Calculated properties

Crystal & Space group & Case & Theory & Volume [Å^3/atom] \\
\hline
NbLaSr$_{2}$O$_{6}$ & Pmm2 & - & PET-OMat-S (machine-learned potential) & 18.1 \\
B2PN & P-4m2 & at 2 GPa & PET-MAD-S 1.6 (machine-learned potential) & 8.7 \\